Simulation summary

loss of one H atom from adsorbed C₂H₂ to the Mo(110) surface, leaving CHC* and H* by r²SCAN+rVV10//rev-vdW-DF2 (remark: not checked against measurements) -> reaction energy (each species adsorbed separately) -0.08 eV
methylated amorphous SiO2 (a model of SiOCH), with 2.8 Si-CH3 and 1.4 OH per nm², reaction O-H* + Hf(MeCp)2Me2 → O-Hf(MeCp)2Me* + CH4 (Hf(MeCp)2Me2 = dimethylbis(methylcyclopentadienyl)hafnium), 1.45 nm² cell by rev-vdW-DF2//r²SCAN+rVV10 (remark: not checked against measurements; one patch of a glass that a learned potential made; the slab may have a lower form) -> reaction energy (from the separated reactants to the adsorbed products) -2.67 eV, reaction energy (from the separated reactants to the separated products) -2.52 eV, desorption energy of the gaseous product 0.15 eV
OH-terminated amorphous Al₂O₃ (7.2 OH nm⁻²), reaction [C6H5O]* + MoCl5 → Cl* + [C6H5O]MoCl4 at a full inhibitor layer of phenol (bound by phenol + OH* → C6H5O* + H2O; 3.6 per nm²), simulation cell cross-section 1.11 nm² by rev-vdW-DF2//r²SCAN+rVV10 (remark: not checked against measurements; one patch of a glass that a learned potential made; the slab has a lower form) -> reaction energy (from the separated reactants to the separated products) 0.54 eV
reaction dmap* + O* → CH3N(CH2)CH2CH(CH3)O* + OH* on Ni(111), dmap: 1-dimethylamino-2-propoxide by optB88-vdW//rev-vdW-DF2 (remark: not checked against measurements) -> reaction energy (each species adsorbed separately) 0.32 eV
hydroxylated (1̄11) surface of monoclinic HfO₂, bearing 2.3 terminal and 2.3 bridging OH groups per square nanometre, reaction O-H* + Hf(MeCp)2Me(OMe) → O-Hf(MeCp)2(OMe)* + CH4 (first ligand exchange), periodic surface cell, 1.31 nm² by RPBE//r²SCAN+rVV10 (remark: not checked against measurements; other bonds change too) -> reaction energy (from the separated reactants to the separated products) -0.47 eV, reaction energy (from the separated reactants to the adsorbed products, before desorption) -0.26 eV, desorption energy of the gaseous product -0.22 eV
elementary step hfac* → CF₂C(O)CHC(CF₃)O* + F* over Cu(111), hfac: hexafluoroacetylacetonate by rev-vdW-DF2 (remark: not checked against measurements) -> reaction energy (each species adsorbed separately) 0.14 eV
W(110) (clean surface), reaction Hf(NMe2)4 → Hf(NMe2)3* + NMe2* (Hf(NMe2)4 = tetrakis(dimethylamido)hafnium) at a full inhibitor layer of methanethiol (bound by MeSH → CH3S* + ½ H2; 8.1 per nm²), less one molecule per cell,, simulation cell cross-section 1.48 nm² by rev-vdW-DF2//r²SCAN+rVV10 (remark: not checked against measurements; the inhibitors move aside, over an unknown barrier; the reference layer relaxed to a lower form) -> reaction energy (from the separated reactants to the adsorbed products) 2.35 eV
Ge(100)-(2×1), with one H on each dimer atom, etch step (*Ge)2(*GeH)GeH + H(g) → (*Ge)2GeH2 + *GeH• (H• breaking the Ge-Ge dimer bond), 1.28 nm² cell by rev-vdW-DF2//r²SCAN+rVV10 (remark: not checked against measurements) -> reaction energy (from the separated reactants to the product) -1.40 eV
surface decomposition of SiCl₂I* to SiCl₂* + I* on the Si termination of tetragonal-phase MoSi₂(112) by r²SCAN+rVV10//rev-vdW-DF2 (remark: not checked against measurements) -> reaction energy (each species adsorbed separately) -0.45 eV
the reaction Ti(CH3CH(CH2)CH3)F3* → Ti(CH3C(CH2)CH3)F3* + H* on Al-terminated γ-TiAl(110) by RPBE//rev-vdW-DF2 (remark: this method puts whole depositions too far uphill) -> reaction energy (each species adsorbed separately) 0.32 eV
amorphous RuO₂ film on Ru(0001) bearing 3.8 OH/nm² (model of the native oxide on Ru), reaction HfCl4 → HfCl3* + Cl* at a full inhibitor layer of aniline (bound by aniline + OH* → C6H6N* + H2O; 3.8 per nm²), less one molecule per cell,, simulation cell cross-section 1.57 nm² by rev-vdW-DF2//r²SCAN+rVV10 (remark: not checked against measurements; its electronic state is in doubt; one patch of a glass that a learned potential made) -> reaction energy (from the separated reactants to the adsorbed products) -2.41 eV
cleavage of hydrogen from surface-bound SiHCl, with SiCl and H both staying adsorbed, on C54-TiSi₂(111) terminated by silicon by optB88-vdW//rev-vdW-DF2 (remark: not checked against measurements) -> reaction energy (each species adsorbed separately) 0.15 eV
reaction HI* + O* → OH* + I* on Ru(0001) by r²SCAN+rVV10//rev-vdW-DF2 (remark: not checked against measurements) -> reaction energy (each species adsorbed separately) -1.84 eV
Langmuir–Hinshelwood step SiCl* + H* → HCl* + Si* on Co/Si-terminated CoSi(100) by RPBE//rev-vdW-DF2 (remark: not checked against measurements) -> reaction energy (each species adsorbed separately) 0.86 eV
otherwise bare GaP(001)(2×4) mixed-dimer surface, reaction C2H5* → H* + C2H4(g) (β-hydride elimination; the group's β H atom goes to a surface P atom that is bonded to its site) at the two atoms of one dimer (Ga-C2H5 and bare P), periodic surface cell, 2.36 nm² by rev-vdW-DF2//r²SCAN+rVV10 (remark: not checked against measurements) -> reaction energy (to the separated products) 0.94 eV, reaction energy (to the adsorbed products, before desorption) 0.82 eV, desorption energy of the gaseous product 0.12 eV
bimolecular surface reaction of IrF₆ and AlH₃ adsorbates to IrF₅ and AlH₃F adsorbates on the (111) face of iridium by optB88-vdW//rev-vdW-DF2 (remark: this method puts whole depositions too far uphill; a bond is so stretched that an adsorbate may be little more than its pieces) -> reaction energy (each species adsorbed separately) -3.00 eV
the reaction Al(C2H5)3Br* → Al(C2H5)2Br* + C2H5* on Al/Sc-terminated Al3Sc(111) by optB88-vdW//rev-vdW-DF2 (remark: this method puts whole depositions too far uphill) -> reaction energy (each species adsorbed separately) -0.53 eV
reaction Rh(hfac)(CO)* → Rh(hfac)* + CO* on Rh(211), hfac: hexafluoroacetylacetonate by rev-vdW-DF2 (remark: this method puts whole depositions too far uphill) -> reaction energy (each species adsorbed separately) -0.17 eV
otherwise uncovered silicon (001) surface with 2×1 periodicity, reaction SiHCl* → Si* + HCl(g) (elimination from an adsorbed fragment; the group's Cl leaves with one of its own H atoms) bridging the two atoms of one dimer (Si and Si), periodic surface cell, 2.36 nm² by r²SCAN+rVV10 (remark: not checked against measurements) -> reaction energy (to the separated products) 2.62 eV
loss of one H atom from adsorbed SiH₃N(CH₃)₂ to the surface, forming SiH₂N(CH₃)₂* and H*, on Si-terminated Mo₃Si(110) by r²SCAN+rVV10//rev-vdW-DF2 (remark: not checked against measurements) -> reaction energy (each species adsorbed separately) 0.29 eV
bare Si(001)-(2×1) surface, biaxial strain +1.5%, reaction Ge (adatom) + Si (top layer) → Ge (top layer) + Si (adatom) (an adatom's exchange into the top layer), periodic surface cell, 2.44 nm² by r²SCAN+rVV10 (remark: not checked against measurements; a bare dimer is flat rather than buckled in some state; on this stretched face a flat dimer may be lower) -> reaction energy 0.13 eV
InP(100)-(2×2), ending in P dimers with one H each, etch step *In + *PH2 + HF(g) → *In-F + PH3(g) (HF turning PH2 into PH3; once the site has reacted with 1 HF), 1.39 nm^2 surface supercell by RPBE//r²SCAN+rVV10 (remark: not checked against measurements; the product is barely a minimum) -> reaction energy (from the separated reactants to the adsorbed products, before desorption) 0.19 eV
the reaction AlH2(N(CH3)2)* → AlH(N(CH3)2)* + H* on Al/Ni-terminated NiAl(110) by r²SCAN+rVV10//rev-vdW-DF2 (remark: this method puts whole depositions too far uphill) -> reaction energy (each species adsorbed separately) -0.06 eV
amorphous Si2N2O with 1.7 NH2, 3.4 OH and 3.4 NH per nm², reaction Hf(NMe2)4 → HfC8H24N4(H)* (in which the surface's O-H bond parts, with what it took from the surface in brackets; Hf(NMe2)4 = tetrakis(dimethylamido)hafnium), 1.18 nm² cell by rev-vdW-DF2//r²SCAN+rVV10 (remark: not checked against measurements; its edge-sharing tetrahedra may be unusually reactive; one patch of a glass that a learned potential made; the slab has a lower form) -> reaction energy (from the separated reactants to the adsorbed products) -1.32 eV